{"formula": "dimerized Si(100)-(2×1) surface saturated with one H atom per dimer atom", "case": "reaction Si-H* + Mo(MeCp)(CO)2(NO) → Si-Mo(CO)2(NO)* + MeCpH (Mo(MeCp)(CO)2(NO) = dicarbonyl(methylcyclopentadienyl)(nitrosyl)molybdenum), in-plane cell area 1.18 nm²", "xc": "r²SCAN+rVV10", "H–C separation at the saddle point for the bond that forms [Å]": 1.46, "Mo–Si separation at the saddle point for the bond that forms [Å]": 2.73, "dTS(Si–H) of the bond cleaved in the reaction [Å]": 1.93, "TS imaginary frequency (lower bound) [cm-1]": 1048}
{"formula": "the 180° domain wall on (11-20) in wurtzite Ga0.933Sc0.067N", "case": "the armchair inversion boundary, one random arrangement of 240 sites", "xc": "LDA on r²SCAN+rVV10 geometries", "remark": "not checked against measurements", "wall energy [mJ/m²]": 365, "mean areal energy barrier for flat-wall motion over one step [mJ/m²]": 304}
{"formula": "Mn at the coincidence heterointerface of Cu(111) on Si-terminated 3C-SiC(111)", "case": "site of lowest segregation energy, one solute atom per 0.72 nm², near-coincidence match of 13:9 surface cells, in-plane rotation 13.9°, misfit accommodated by straining SiC -1.4% and -1.4%", "xc": "r²SCAN", "remark": "an idealized interface, with no sites tried inside the SiC", "minimum Mn-Cu distance from the solute [Å]": 2.51, "minimum Mn-Si distance from the solute [Å]": 2.63, "minimum Mn-C distance from the solute [Å]": 2.64, "net atomic charge of the Mn solute (Bader) [e]": 0.72, "Hirshfeld magnetic moment on the Mn solute atom [μ_B]": 3.76, "manganese solute atomic volume from Voronoi analysis [Å3]": 12.7}
{"formula": "monoclinic hafnium dioxide", "case": "lithium substituting for hafnium (Li_Hf), net spin moment: 2 μB for charge +1, 1 μB for charge 0", "xc": "DD-r²SCAN", "remark": "the same atoms are lower as another defect; the host also self-traps holes; from an extrapolated curve; such barriers missed their lab check, and real ones can be far lower", "classical hole capture barrier at charge 0 from the configuration coordinate diagram [eV]": 0.02, "nonradiative hole capture barrier in the Marcus approximation, charge state 0 before capture [eV]": 0.02}
{"formula": "one Ir adatom on strained Mo(110) (εxx = εyy = +3%)", "xc": "RPBE", "remark": "the same calculation in r2SCAN+rVV10 missed its lab check on metal adatoms", "Ead, free-atom reference (negative for exothermic adsorption) [eV]": -6.757}
{"formula": "acetylacetone (enol) adsorbed on bare Ir(111)", "case": "coverage 0.98 per nm², intact", "xc": "r²SCAN+rVV10", "remark": "this method missed its lab check", "adsorbate binding energy Eb (more negative = stronger binding) [eV]": -1.66}
{"formula": "amorphous phase of In-Ga-Zn-O with 2:1:2 cation stoichiometry", "case": "Ga atom (bonded to 4 O; 2.49 Å from the defect) at interstitial H (charge -1; as H on metal; nearest metals Zn at 1.6 Å, In at 2.1 Å, Zn at 2.5 Å, Ga at 2.5 Å and Zn at 3.2 Å)", "xc": "LAK on r²SCAN geometries", "remark": "such values missed their lab check; a learned potential made the glass; usually not the lowest form at this charge; includes a lasting rearrangement of the glass", "gallium-71 quadrupolar coupling C_Q [MHz]": -22.9}
{"formula": "bare TiN(100)", "case": "reaction MoCl5 → MoCl4* + Cl* at a full inhibitor layer of pivalic acid (bound by tBuCOOH → C5H9O2* + ½ H2; 3.9 per nm²), less one molecule per cell,, 1.78 nm² cell", "xc": "rev-vdW-DF2//r²SCAN+rVV10", "remark": "not checked against measurements; the adsorbed precursor is ionized, so this holds only at about one per cell", "ΔE‡ (from the adsorbed state) [eV]": 0.70}